{"formula": "WRuNi₂ intermetallic", "sg": "#119", "xc": "WC", "remark": "doubtful: it includes the strain energy of another functional's geometry", "heat of formation [eV/atom]": -0.05}